According to r²SCAN, tetragonal Sn3NiY (I4mm, No. 107) has a Fermi-level density of states of 0.39 per eV per atom. According to r²SCAN, the 121Sb Mössbauer spectrum of YbTiSbO6 (P312) has a Sb isomer shift relative to InSb of 8.26 mm/s, a Sb quadrupole coupling constant of -1.26 mm/s, an antimony electric field gradient (Vzz) of 2.87 ×10²¹ V/m² and a Sb quadrupolar asymmetry parameter ηQ of 0.00.